formula  symmetry  theory  density [g/cm³]  energy above competing phases [meV/atom]
TiV2O6 (titanium vanadium oxide)  C2/m, #12  r2SCAN+U  3.90  8